First-principles data

Calculations on HfSn2SiO8 (Pmmm, no. 47) (-1% isotropic strain within the (001) plane) with HSE06@PBE yield a calculated E_gap of 3.7 eV. Calculations on W4Se7Te (P3m1) (-4.5% biaxial strain in the (0001) plane) with PBE+D3(BJ) yield a calculated E_gap of 0.5 eV.